DFT-PBE predicts that TiWCo4 [F-43m] has a magnetization M of 0.24 μ_B/atom. DFT-PBE gives Cr3MnSe4 [P2/m] (+2.4% uniaxial strain along [100]) a magnetization M of 0.10 μ_B/atom. RPBE gives orthorhombic CrAlF₅ [Immm] (constrained to the CrGaF₅ lattice) a magnetization M of 0.57 μ_B/atom. LAK predicts that tetragonal Fe₅B₂P [I4/mcm] has a magnetization M of 1.43 μ_B/atom. Experiment gives it a saturation moment per atom of 1.08 μB (tetragonal, extrapolated to 0 K).